GGA-PBEsol run on polar orthorhombic (Pca21) ZrO2 with Ti on 6.25% of the cation sites, (001) film at +3% biaxial strain, one quasi-random Zr30Ti2O64 cell, single domain, axis 1 the long one and 3 along the polarization as counted from fluorite (remark: not checked against measurements) finished: d33,f along the film normal = -20.75 pm/V
PBE0-D3(BJ)//ωB97X-D3(BJ) run on e + NHF → H + NF+ + 2e (dissociative ionization, gas phase) (remark: not checked against measurements) finished: thermochemical threshold at 0 K = 15.46 eV
scalar-relativistic r2SCAN run on isolated neutral Sc–Ti diatomic system, lowest electronic state found, unrestricted calculation finished: ⟨S²⟩(R = 1.1 Å) = 3.76, ⟨S²⟩(R = 1.2 Å) = 3.76, ⟨S²⟩(R = 1.3 Å) = 0.76, ⟨S²⟩(R = 1.4 Å) = 0.77, ⟨S²⟩(R = 1.5 Å) = 0.77, ⟨S²⟩(R = 1.6 Å) = 0.77
HSE run on zinc-blende GeSi (F-43m), Sn on Si's site, with the pure elements as reservoirs (remark: not checked against measurements) finished: energy of defect formation with the Fermi level at the gap centre = 0.40 eV, most stable charge state with the Fermi level at midgap = 0.00 e, ΔE_f(q = 0) with the Fermi energy at the VBM = 0.40 eV
RPBE on rescaled rev-vdW-DF2 geometries run on Sn substituting for one Al atom in the top layer of Al/Rh-terminated RhAl(110) (remark: the same calculation in rev-vdW-DF2 missed its lab check on pure metals) finished: E_f(Sn_Al) with μ_Sn from solid α-Sn and μ_Al from solid Al = 0.03 eV, ΔE_seg (this site minus the equivalent site at 4.3 Å depth) = -2.13 eV
PBEsol + defect scattering theory run on molybdenum disilicide (I4/mmm, no. 139), S interstitial defect (Sᵢ) (remark: not checked against measurements; only the initial slope, as a whole at.% may add far less; may not be converged with the cell's size; a host atom left its site as it relaxed) finished: orientationally averaged specific residual resistivity (dilute limit) = 178 μΩ cm per at.%
r²SCAN run on amorphous multicomponent oxide with In, Ga and Zn cations in a mole ratio of 3:1:2, O atom (bonded to 3 In and 1 Zn; 2.57 Å from the defect) at interstitial H (charge +1; as a hydroxyl; nearest metals In at 2.6 Å, In at 2.6 Å, In at 2.7 Å, Ga at 2.8 Å and Ga at 2.9 Å) (remark: such values missed their lab check; a learned potential made the glass; the sign means little, as η is near 1) finished: ¹⁷O quadrupole coupling constant (C_Q) = -2.66 MHz, EFG asymmetry parameter η = 0.98
ωB97M-V//r2SCAN+rVV10 run on AlCl₃ on NH₂/H-terminated Si(100)-(2×1), one of each per dimer, with the NH₂ groups all on one side of the dimer row, molecular adsorption, coverage 0.85 nm⁻² (remark: not checked against measurements) finished: adsorption energy referenced to half a gas-phase Al₂Cl₆ molecule = -1.47 eV